DFT results

At the r²SCAN ΔSCF level, a fluorine interstitial neighboring substitutional fluorine on the oxygen site in m-hafnia (charge 0, on the O site with 3 Hf at 2.04 to 2.14 Å, atom: Hf with 6 O at 2.04 to 2.29 Å and 2 F at 2.27 to 2.47 Å, 2.3 Å from the defect) (remark: such values missed their lab check, which had only other elements; the frozen core may make Hf's shifts 10 to 20% too large) shows a ΔE$_{B}$(Hf 4f) relative to the perfect crystal of 0.58 eV, an initial-state contribution to the Hf 4f core-level shift relative to the perfect crystal of 0.59 eV and a final-state relaxation contribution to the Hf 4f BE shift from the perfect-lattice value of -0.01 eV.